Calculated properties

When As3 Ni5 Si1 (space group C2/c) is calculated with DFT-PBE, the total magnetic moment per atom is 0.00 μB per atom.
When Fe1 Ni2 O4 (space group Fd3̄m) is calculated with PBE+U, the total magnetic moment per atom is 0.29 μB per atom.